Calculated properties

In4Ga2N5As (space group P3m1)
functional: r2SCAN+rVV10
volume: 15.9 Å³ per atom

Mn2Au4Cu3 (space group C2/m)
functional: PBEsol
volume: 14.5 Å³ per atom

Hf2Zr2SSe7 (space group P3m1)
functional: r2SCAN+rVV10
hole mass (harmonic mean over directions): 0.289 m_e

YLu3Cu4C4 (space group Pmm2)
functional: r2SCAN
density: 8.431 g/cm³
mean distance to the nearest neighbour: 2.060 Å

TiTaGe2Si2 (space group F222)
functional: PBEsol
density of states within about 0.2 eV of the Fermi level: 0.290 states/eV per atom
shear modulus (Hill average): 115.5 GPa
Young's modulus (Hill average): 279.3 GPa
Poisson's ratio (Hill average): 0.209
longitudinal speed of sound in a polycrystal: 6.250 km/s
transverse speed of sound in a polycrystal: 3.791 km/s

Cd4S2SeTe (space group P-4m2)
functional: r2SCAN
remark: doubtful
hole mass (harmonic mean over directions): 0.285 m_e

NiIrGe2 (space group P21/c), -1.5% biaxial strain in the (001) plane
functional: r2SCAN
lattice constant a: 6.748 Å
lattice constant b: 6.025 Å
lattice constant c: 5.601 Å
density: 11.56 g/cm³
mean distance to the nearest neighbour: 2.390 Å
shortest distance from Ge to its first shell of neighbours: 2.353 Å

GdAuAl4Ge2 (space group R-3m)
functional: PBEsol
formation energy: -0.48 eV per atom

Hf2TiPd4As4 (space group Pm)
functional: r2SCAN
formation energy: -0.83 eV per atom

CoPdFe (space group Imm2)
functional: EAM (force field)
remark: without LO-TO splitting
highest zone-center phonon frequency: 240 cm⁻¹

Ga2Sb4N3P3 (space group P3m1)
functional: HSEsol
theoretical band gap: 0.00 eV

Nb2ZnAl3 (space group R-3m)
functional: PBEsol
formation energy: -0.34 eV per atom